DFT results

rhombohedral MgNi4P2 (11-20) (R-3m), 9.4 Å thin film; DFT-LDA; calculated band gap: 0.00 eV
orthorhombic Rb2AgVSe4 (Fddd), Hf atom occupying a vanadium lattice site, 1 in every 4 substituted; HSE06 hybrid DFT; calculated widest gap near the Fermi level: 2.046 eV; calculated gap between filled and empty levels: 0.000 eV